Computed values

hydroxylated m-HfO2(-111) (2.3 terminal OH and 2.3 μ-OH per nm²), band of the antisymmetric Hf-O stretch of O bonded to two Hf (mixed with the antisymmetric Hf-O stretch of O bonded to three Hf; one mode per cell) at the reacting site after the step (O)2HfCl2* + H2O → (O)2HfCl(OH)* + HCl (earlier: HfCl4 binds at O-H and loses Cl as HCl, then the grafted group loses Cl as HCl to another O-H), cell area 1.3 nm²
functional: r2SCAN+rVV10
remark: not checked against measurements; the product may have lower forms
per-cell infrared absorption intensity for light polarized normal to the surface: 0.4 km/mol